r2SCAN+rVV10 with HSE06 band edges predicts that the F_P defect in InP (remark: a lower state may be missing) has a (0/2+) transition level above the valence band of 0.57 eV and a (0/2+) transition level below the conduction band of 0.84 eV.

r2SCAN with semicore states predicts that an O atom (bonded to 1 In and 2 Ga at 1.82 to 2.14 Å) in amorphous In-Ga-Zn oxide (In:Ga:Zn = 2:1:1) (defect-free, quenched sample 4) (remark: such values missed their lab check; a learned potential made the glass) has a C_Q (e²qQ/h) of ¹⁷O of 5.78 MHz.

r2SCAN predicts that the W_In-H complex near the amorphous Al2O3/bixbyite In2O3(001) interface (6.6 Å into the bixbyite In2O3 from interface 1) (remark: one site in one model; shallow levels aren't counted; the passivant doesn't stay bonded at the defect) has a stable charge state across the band gap of bixbyite In2O3 of 4 e.

PW6B95-D3(BJ)//ωB97X-D3(BJ) gives the gas-phase reaction HfI4 + Si(OH)(CH3)(OSiH3)2 → Hf(OSi(CH3)(OSiH3)2)I3 + HI (second reactant: a molecular model of a silanol beside a methyl; surface modeled: a low-k organosilicate) (remark: not checked against measurements) a heat of reaction ΔH at 298 K of -43.0 kJ/mol.

RPBE + defect scattering theory gives the W_Al defect in hexagonal WAl5 in P6_322 (the 2d Al site) (remark: not checked against measurements; only the initial slope, as a whole at.% may add far less) an average residual resistivity per at.% over crystal directions, dilute limit of 73.4 μΩ cm per at.%.

PBE0-D3(BJ)/SMD//B3LYP-D4 gives the aqueous Ga(OH)2(H2O)-AsH2 + OH⁻ reaction (Ga–As cleavage, GaAs cluster model) (3 further explicit waters, etchant at 1 mol/L, hydrolysis) (remark: this method missed its lab check; the metal has fewer neighbors than in many solids, so may react far more easily than its film; the metal may hold too few waters; ωB97M-V's barriers on metals are below measured ones) a ΔG‡ at 25 °C (maximum rise in G from the reactants or any prior minimum) of 82.3 kJ/mol and a per-bond log10 TST rate (rate in s⁻¹) for 1 M etchant at T = 25 °C of -1.6.

HSE06 predicts that a vacant Si site near the SiO2/4H-SiC interface, SiO2 on both polar faces (1.3 Å into the 4H-SiC from interface 2, the C face, (000-1), of 4H-SiC against SiO2, at a site bonded to 4 C) (remark: one site in one model; the defect moves or rebonds away from this site) has a spin-only total magnetic moment of the supercell, charge state 0 of 0.00 Bohr magnetons and a shortest C–C internuclear distance across the vacancy with defect charge q = 0 of 1.57 Å.

RPBE//rev-vdW-DF2 predicts that the dissociation of SiH2N(C(CH3)(NCH3))(CH3)* into Me-amd* and SiH2* on the Si-terminated IrSi(011) surface (axes b < a < c) (Me-amd: N,N'-dimethylacetamidinate) (remark: not checked against measurements) has a reaction energy at infinite separation of the adsorbed species of -0.21 eV.